Computed values

According to BEEF-vdW, Co3Ga2Ni [P-3m1] (cell parameters taken from Rh3NiGa2) has a DOS near EF (about ±0.2 eV) of 1.118 states/eV per atom, a spin polarisation near the Fermi level of -52.17 % and a largest local magnetic moment (spin contribution) of 1.205 μ_B.

According to r2SCAN+rVV10, Ca4CdNi4 [C2/m] has a heat of formation of -0.1 eV per atom.

At the r2SCAN level, CoCu8 [I4/mmm] shows a net magnetization of 0.2 μB per atom.

At the HSE06+D3(BJ) level, S4SnTe [P-1] (biaxially strained by -0.5% in the (100) plane) shows a calculated band-gap energy of 1.5 eV.